Computed values

[r2SCAN+rVV10] a bilayer of GaSe-type GaInS2 (S-Ga-In-S from the bottom) on HfSe2 with its upper layer shifted 7/12 of the cell's long diagonal from AbC CbbC stacking, sites lettered from the bottom, anions in capitals, strained to a common lattice, AbC AccA is at 1/3 (remark: not checked against measurements): energy relative to AbC AccA stacking = 16.43 meV per unit cell, vertical distance between the nearest atomic planes of adjacent layers = 3.245 Å, electrostatic potential jump from the vacuum below to the vacuum above = -398.0 mV
[LDA] bilayer of GaSe-type GaInSe2 (Se-Ga-In-Se from the bottom) on SnSe2 midway between AbC AccA and AbC BaaB stacking, site letters run upward, cations lowercase and anions uppercase, layers constrained to equal in-plane lattice constants (remark: not checked against measurements): energy relative to AbC AccA stacking = 21.80 meV per unit cell, vertical distance between the nearest atomic planes of adjacent layers = 3.078 Å, electrostatic potential jump from the vacuum below to the vacuum above = -165.5 mV
[r2SCAN+rVV10] bilayer of GaSe-type GaInSe2 (Se-In-Ga-Se from the bottom) on ZrSe2 midway between AbC AccA and AbC BaaB stacking, site letters run upward, cations lowercase and anions uppercase, layers constrained to equal in-plane lattice constants (remark: not checked against measurements): energy relative to AbC AccA stacking = 20.61 meV per unit cell, vertical distance between the nearest atomic planes of adjacent layers = 3.273 Å, electrostatic potential jump from the vacuum below to the vacuum above = 313.6 mV
[r2SCAN+rVV10] antiparallel bilayer of GaSe-type AlSe on HfSe2 with its upper layer shifted 5/12 of the cell's long diagonal from AbC CbbC stacking, sites lettered bottom to top, anions in capitals, strained to a common lattice, AbC AccA at 1/3 (remark: not checked against measurements): energy relative to AbC AccA stacking = 9.15 meV per unit cell, vertical distance between the nearest atomic planes of adjacent layers = 3.306 Å, electrostatic potential jump from the vacuum below to the vacuum above = 74.5 mV